1. MgHfO₃ (magnesium hafnium oxide) (R3c, rhombohedral): DFT (r2SCAN) (remark: doubtful) lattice thermal conductivity along the c axis at 300 K 13.53 W/(m K)